Ag5Al3 in C2/m, (100) face, film thickness 13.9 Å by HSE → average DOS within approximately ±0.2 eV of the Fermi level 0.252 states/eV per atom
BaAgZn2 in R3m by GGA-PBEsol → average DOS within approximately ±0.2 eV of the Fermi level 0.582 states/eV per atom, average vF 5.437 10⁵ m/s, GH 15.34 GPa, Young's modulus E in the Hill approximation 41.07 GPa, elastic modulus C11 88.32 GPa, elastic modulus C12 34.99 GPa